First-principles data

Calculations on TiZnMgO$_{4}$ (Cm, No. 8) with r2SCAN+rVV10 (remark: doubtful: it includes the strain energy of another functional's geometry) yield an energy of formation of -2.7 eV/atom. Calculations on Al$_{3}$In$_{3}$Se$_{2}$Te$_{4}$ (Cm, No. 8) (+1% biaxial strain in the (001) plane) with HSE06+D3 yield a volume of 33 Å³/atom. Calculations on Ta5Cr2 (R-3m) (+1.5% biaxial strain in the (0001) plane, other dimensions held) with GGA-PBEsol yield a density of states within about 0.2 eV of the Fermi level of 1.099 states/eV per atom, an energy relative to the unstrained cell of 9.950 meV/atom and a mean in-plane stress, positive in tension of 6.769 GPa. Calculations on Rh4Zn3P (I4/mmm) with r²SCAN yield a volume of 13 Å³/atom. With HSE, we obtain for Ga4NAs3 (P3m1) a calculated band gap of 0.0 eV. Calculations on a sheet of ZnCl2 (+0.75% biaxial strain in its plane) with PET-OMAD-S (machine-learned potential) yield an energy relative to the unstrained cell of 0.695 meV/atom and a mean in-plane stress, positive in tension of 0.408 N/m. With r2SCAN+rVV10, we obtain for Pd$_{2}$SeS$_{3}$ (P2$_{1}$, No. 4) a calculated band gap of 0.0 eV. Calculations on Ti3In5 (Cmmm) with MACE-MPA-0 (machine-learned potential) yield an energy of formation of -0.1 eV/atom. Calculations on Hg$_{4}$Cd$_{2}$S$_{3}$Se$_{3}$ (Cm, No. 8) (-2.4% biaxial strain in the (100) plane) with PET-MAD-S 1.6 (machine-learned potential) yield an energy relative to the unstrained cell of 3.590 meV/atom and a mean in-plane stress, positive in tension of -0.890 GPa. With RS-DDH, we obtain for C$_{26}$H$_{16}$Se$_{2}$ (P2/c, No. 13) a calculated band gap of 3.9 eV. Calculations on Ni$_{2}$Pd$_{3}$PtSi$_{3}$ (Amm2, No. 38) (+0.75% biaxial strain in the (001) plane) with PET-OMat-S (machine-learned potential) yield a volume of 14 Å³/atom. Calculations on hexagonal Al$_{4}$SiC$_{4}$ (+1% uniaxial strain along [0001]) with GGA-PBEsol yield an energy relative to the unstrained cell of 1.259 meV/atom and a uniaxial stress, positive in tension of 3.634 GPa. Calculations on Ti$_{2}$SiGe$_{3}$ (C2, No. 5) with GGA-PBEsol yield a volume of 15 Å³/atom. With r²SCAN, we obtain for nickel tantalate (Cmmm, No. 65) (remark: not the ground state) a density of 8.394 g/cm³, a mean distance to the nearest neighbour of 1.952 Å, a lattice constant a of 6.594 Å, a lattice constant b of 6.675 Å and a lattice constant c of 9.287 Å. With GGA-PBEsol, we obtain for EuNiSn3 (I4mm) a net moment of 1.4 μB/atom. With GGA-PBEsol, we obtain for TiErSi (P4/nmm, No. 129) (remark: doubtful: the cells may be in different spin or electronic states, so their differences needn't come from the stated change) a density of states within about 0.2 eV of the Fermi level of 3.054 states/eV per atom and a spin polarisation near the Fermi level of -66.18 %.